crystal; symmetry; system; functional; remark; smallest nearest-neighbour separation between molybdenum atoms [Å]; shortest Mo–Ni distance [Å]; shortest Mo–Si distance [Å]; smallest nearest-neighbour separation between nickel atoms [Å]; shortest Ni–Si distance [Å]; smallest nearest-neighbour separation between silicon atoms [Å]
orthorhombic nickel monosilicide; #62; randomly distributed substitutional Mo on Ni sites, defect-to-lattice-site ratio 12.0:100, corresponding to 24% of the nickel positions; DFT (PBEsol); a cell changed shape, which a film might not allow; 2.54; 2.63; 2.34; 2.48; 2.21; 2.40